Computed values

bare Ru(0001), full inhibitor layer of p-toluidine (bound by toluidine → C7H8N* + ½ H2), 1.57 nm² cell, 1.9 molecules per nm² | r2SCAN+rVV10 (remark: this method missed its lab check on layers' densities and losses) | mean per-molecule reaction energy (ΔE) -2.86 eV | reaction energy of re-inserting the least stable molecule into the layer -2.76 eV
amorphous SiO2 with 4.1 OH/nm², full inhibitor layer of imidazole (bound by imidazole → imidazole*), 1.45 nm² cell, 4.8 molecules per nm² | ωB97M-V//r2SCAN+rVV10 (remark: r2SCAN+rVV10 missed its lab check on layers' densities and losses; one patch of a glass that a learned potential made; the slab has a lower form; this layer may not form) | mean per-molecule reaction energy (ΔE) -0.98 eV | reaction energy of re-inserting the least stable molecule into the layer -0.85 eV
bare Cu(111), full inhibitor layer of (dimethylamino)dimethyl(octyl)silane (bound by SiMe2(nOct)(NMe2) → SiC12H28N* + ½ H2), 1.48 nm² cell, 1.3 molecules per nm² | RPBE//r2SCAN+rVV10 (remark: r2SCAN+rVV10 missed its lab check on layers' densities and losses) | mean per-molecule reaction energy (ΔE) 2.29 eV | reaction energy of re-inserting the least stable molecule into the layer 2.30 eV
bare Mo(110), full inhibitor layer of thiophene (bound by thiophene → C4H4S*), 1.54 nm² cell, 2.6 molecules per nm² | RPBE//r2SCAN+rVV10 (remark: r2SCAN+rVV10 missed its lab check on layers' densities and losses; a denser layer of further products may form) | mean per-molecule reaction energy (ΔE) -2.43 eV | reaction energy of re-inserting the least stable molecule into the layer -2.29 eV
NH2/NH-terminated amorphous Si3N4 (4.3 NH2/nm², 4.3 NH/nm²), full inhibitor layer of CF3COOH (bound by CF3COOH + NH2* → C2O2F3* + NH3), 1.16 nm² cell, 3.4 molecules per nm² | ωB97M-V//r2SCAN+rVV10 (remark: r2SCAN+rVV10 missed its lab check on layers' densities and losses; one patch of a glass that a learned potential made; the slab has a lower form) | mean per-molecule reaction energy (ΔE) -0.68 eV | reaction energy of re-inserting the least stable molecule into the layer -0.43 eV
amorphous HfO2 with 6.7 OH per nm², full inhibitor layer of butyl(dimethylamino)dimethylsilane (bound by SiMe2(nBu)(NMe2) + H* → SiC6H15* + C2H7N), 1.19 nm² cell, 2.5 molecules per nm² | HSE06-D3(BJ)//r2SCAN+rVV10 (remark: r2SCAN+rVV10 missed its lab check on layers' densities and losses; one patch of a glass that a learned potential made) | mean per-molecule reaction energy (ΔE) -1.33 eV | reaction energy of re-inserting the least stable molecule into the layer -1.07 eV
TiN(100) (clean surface), full inhibitor layer of butyl(dimethylamino)dimethylsilane (bound by SiMe2(nBu)(NMe2) → SiC8H20N* + ½ H2), 1.78 nm² cell, 1.7 molecules per nm² | rev-vdW-DF2//r2SCAN+rVV10 (remark: r2SCAN+rVV10 missed its lab check on layers' densities and losses; this layer may not form) | mean per-molecule reaction energy (ΔE) -0.88 eV | reaction energy of re-inserting the least stable molecule into the layer -0.72 eV
amorphous Al2O3 with 7.2 OH/nm², full inhibitor layer of hexamethyldisilazane (bound by SiMe3(NHSiMe3) + H* → SiC3H9* + SiC3H11N), 1.11 nm² cell, 2.7 molecules per nm² | r2SCAN+rVV10 (remark: this method missed its lab check on layers' densities and losses; one patch of a glass that a learned potential made; the slab has a lower form; this layer may not form) | mean per-molecule reaction energy (ΔE) -0.88 eV | reaction energy of re-inserting the least stable molecule into the layer -0.78 eV